1. CH₃CH₂I* dissociation to CH₂CH₂I* + H* on CH₂CHCH₂/Mo(110) with 2.7 CH₂CHCH₂ species/nm², 1.12 nm² cell: rev-vdW-DF2 (remark: this method missed its lab check on clean surfaces' barriers; the barrier may be too high, as the path starts above the reactants' lowest state; the clean surface's value is doubtful; the saddle is mainly another motion than the bond's breaking; further bonds break past the saddle) change in transition-state energy from the clean surface, with both energies relative to the gas 0.62 eV
2. the reaction Ru(chd)(CO)3* → Ru(cyclo[CH2CHCHCHCHCH])(CO)3* + H* on Ru(0001) precovered with 5.0 O per nm², 1.59 nm² cell, chd: 1,3-cyclohexadiene: optB88-vdW//rev-vdW-DF2 (remark: the same calculation in rev-vdW-DF2 missed its lab check on clean surfaces' barriers; the barrier may be too high, as the path starts above the reactants' lowest state; it binds differently on the clean surface) change in transition-state energy from the clean surface, with both energies relative to the gas 1.20 eV